Simulation summary

crystal & symmetry & functional & DOS at E$_F$ [per eV per atom] \\
\hline
Ti$_5$Ta$_2$Nb & Fmm2 & DFT (r2SCAN) & 1.20 \\
YPd$_3$Zn$_2$ & P6$_3$/mmc & DFT (r2SCAN) & 0.45 \\
SrGaAl$_3$ & I4mm & DFT (r2SCAN) & 0.27 \\
Mg4PtZn3 & P4/mmm & DFT (r2SCAN) & 0.31 \\
Cu3Au-type MnNi$_3$ & - & DFT (r2SCAN) & 0.44 \\
CaCuMnTe$_3$ & P2$_1$/m & r2SCAN+rVV10 & 0.38 \\
Sc$_3$Cu$_4$Ge$_2$Si$_2$ & Immm & DFT (r2SCAN) & 0.21 \\
Pd6Pt3Ga & P21/m & DFT (r2SCAN) & 1.10 \\